LiVSe2 in P-3m1 by r2SCAN+rVV10 → cell volume per atom 18.3 A^3/atom
orthorhombic Mg₂SiSe₄ in Pna2₁, orthorhombic by r2SCAN → cell volume per atom 26.3 A^3/atom
monoclinic CaSb₂ in P2₁/m, monoclinic by r2SCAN → formation energy -0.72 eV/atom
LiMoS2 in P-1 by r2SCAN → formation energy -1.14 eV/atom
trigonal Cs₂CuInCl₆ in P-3m1, trigonal by r2SCAN+rVV10 → formation energy -1.70 eV/atom
orthorhombic NiSn₃ in Cmce, orthorhombic by r2SCAN → total magnetic moment per atom 0.00 μ_B/atom
trigonal Ba₂BiO₃I in P3m1, trigonal by r2SCANh → computed bandgap 4.27 eV
tetragonal LaFeN₂ in I-42d, tetragonal by r2SCAN linear response, mean field → molecular-field Néel point from a linear-response calculation 1512 K